Computed values

zincblende InP (F$\bar{4}$3m), Si$_{In}$-C$_{P}$, charge 0, C3v symmetry, local vibrational mode: the 2nd highest of 6 found about its light atoms, 2-fold degenerate | r2SCAN meta-GGA (remark: further local modes may be missing) | ω$_{harm}$: 474 1/cm | harmonic vibrational frequency (64-site supercell, single k-point): 484 1/cm | vibrational frequency in the harmonic approximation with the defect's C labelled as ¹³C rather than ¹²C: 458 1/cm | wavenumber ν̃ in the harmonic approximation (Si-30 replacing Si-28 on the defect's Si site): 473 1/cm
hydroxylated (101) face of α-cristobalite SiO$_2$ with 4.9 OH nm⁻² present as single silanols, band of the rock of CH3 bonded to C (mixed with the Si-O stretch of O bonded to Mo and Si; Mo-O stretch of O bonded to Mo and Si; the lower in wavenumber of 2 such; one mode per cell) at the reacting site after the step O-MoCl4* + AlEt3 → O-MoEtCl3* + AlEt2Cl (earlier: MoCl5 binds at O-H and loses Cl as HCl), 1.6 nm² cell | DFT (PBEsol) (remark: such values missed their lab check in r2SCAN+rVV10; another conformer than in r2SCAN+rVV10; the product may have lower forms) | harmonic vibrational wavenumber ν̃: 897 1/cm
H-passivated Si(100)-2×1 surface made up of H–Si–Si–H dimers, band of the Si-H stretch of SiH bonded to three Si (5 modes per cell) at the reacting site before the step Si-H* + Ir(acac)3 → Si-Ir(acac)2* + Hacac, 1.2 nm² cell | DFT (PBEsol) | intensity-weighted centroid of the harmonic frequencies: 2096 1/cm
monoclinic ZrO$_2$ (P2$_1$/c), O$_{i}$-Si$_{Zr}$, charge +1, at a 3-fold site of O, C1 symmetry, local vibrational mode: the only one, mainly a stretch of O-O | HSE06 at r2SCAN's lattice (remark: its lab check passed, but had no case like this) | ω$_{harm}$: 1246 1/cm